Calculated properties

With MACE-MPA-0+D3(BJ) (machine-learned potential), we obtain for Ga3In3P2Sb4 [Cm, #8] a bulk modulus B0 of 54 GPa.
With AM05, we obtain for YLaN2 [P4/mmm, #123] (remark: doubtful: it includes the strain energy of another functional's geometry) an E_mix (ref. LaN and YN, both Fm-3m) of 86.67 meV atom⁻¹.
With r²SCAN, we obtain for the Ag3As (0001) surface [P6_3/mmc, #194] (7.2-Å-thick slab) (remark: doubtful: it includes the strain energy of another functional's geometry) a surface energy σ of 0.7 J m⁻².
Calculations on a Mo_Zr center in WZrC [P3m1, #156] (1 out of 9) with GGA-PBE yield an a of 3.137 Å, a unit-cell parameter c of 5.025 Å, a ⟨dNN⟩ (dopant site, 3-fold coordination) of 2.182 Å and a volume change per atom of -1.557 %.